| Formula | System | Theory | Remark | F–N bond length at the defect (72-site supercell, single k-point) [angstrom] |
|---|---|---|---|---|
| GaN | Zn_Ga-F_i, C1-symmetric defect with net charge 0 | RPBE at r²SCAN's lattice | the structure may be metastable in r2SCAN | 1.545 |